DFT results

Tm₆IO₁₂ (R3̄) was studied in r2SCAN meta-GGA, where its enthalpy of formation equals -3.3 eV per atom.
Within r2SCAN meta-GGA, YIrGa₃ (P2₁/m) is found to have a plasma frequency ωp of 4.26 eV, a root-mean-square Fermi velocity of 5.61 ×10⁵ m/s, an electrical resistivity times electron MFP of 16.3 ×10⁻¹⁶ Ω m², an ωp,min of 2.59 eV, a plasma frequency along the direction where it is highest of 6.02 eV and a resistivity scaling figure of merit ρλ for the best axis of 8.67 ×10⁻¹⁶ Ω m².
LaSbTe (Pnma) was studied in r2SCAN+rVV10, where its Sb–Sb nearest-neighbor distance equals 2.95 Å and its La–Te nearest-neighbor distance equals 3.24 Å.
Within r2SCAN meta-GGA, Y(TeO3)Cl (Pnma) is found to have an average Bader charge of Y of 2.30 e, an average Bader charge of Te of 2.38 e, an average Bader charge of Cl of -0.79 e and an average Bader charge of O of -1.30 e.
Within r2SCAN meta-GGA, Hf₃MnB₇ (Cmcm) is found to have an absolute value of the spin moment μS at the Mn site (SOC included) of 1.67 μ_B and a net μ_spin (SOC) of 1.63 μB per formula unit.
Within r2SCAN+U, Ba₅Mn₅O₁₄ (Ama2) is found to have a Mn–O nearest-neighbor distance of 1.85 Å and a Ba–O nearest-neighbor distance of 2.72 Å.
Within r2SCAN meta-GGA, Y₈PtZn₂ (C2/m) is found to have a net magnetization of 0.1 μB/atom.
C₁₃H₉BCl₃N (P1̄) was studied in r2SCAN+rVV10, where its elastic modulus c11 equals 33.0 GPa, its elastic modulus c12 equals 8.9 GPa, its elastic modulus c13 equals 6.7 GPa, its elastic modulus c22 equals 15.4 GPa, its elastic modulus c23 equals 9.4 GPa and its elastic modulus c33 equals 22.8 GPa.
Within r2SCAN meta-GGA, BaWO₂F₄ (P2/c) is found to have a number of electrons in occupied 2p states per F atom of 5.6 and a fluorine 2p band centre (filled states only, valence band top at zero) of -2.98 eV.
Within r2SCAN meta-GGA, HfRu₄Ga₃ (Pmmm) is found to have a number of electrons in occupied 4p states per Ga atom of 2.1 and an occupied Ga 4p band center relative to the Fermi level of -3.69 eV.
Within r2SCAN+U, NaMnPdO₄ (Imma) is found to have a m*h,∥c of 2.1 m_e, a hole effective mass along the b axis of 2.9 m_e and a hole eff. mass (a direction) of 3.1 m_e.
Within r2SCAN+rVV10, Rb₂Hg₂UBr₆ (C2/m) is found to have an effective mass of electrons at an angle of 11° to [101] of 16 m_e.
Sc5GeBi2 (Pnma) was studied in r2SCAN meta-GGA, where its enthalpy of formation equals -0.8 eV per atom.
Y4PtTe3 (Cmmm) was studied in r2SCAN+rVV10, where its elastic modulus c11 equals 99.1 GPa, its elastic modulus c12 equals 29.6 GPa, its elastic modulus c13 equals 60.2 GPa, its elastic modulus c22 equals 129 GPa, its elastic modulus c23 equals 22.2 GPa and its elastic modulus c33 equals 109 GPa.
Y₂CoIrSi₄ (Amm2) was studied in r2SCAN meta-GGA, where its enthalpy of formation equals -0.9 eV per atom.
Within r2SCAN meta-GGA, Sr₅In₅Sn (P6̄m2) is found to have an imaginary dielectric function ε2 (interband only) at 0.5 eV of 28, an imaginary dielectric function ε2 (interband only) at 0.75 eV of 22, an imaginary dielectric function ε2 (interband only) at 1 eV of 33, an imaginary dielectric function ε2 (interband only) at 1.25 eV of 38, an imaginary dielectric function ε2 (interband only) at 1.5 eV of 31 and an imaginary dielectric function ε2 (interband only) at 2 eV of 21.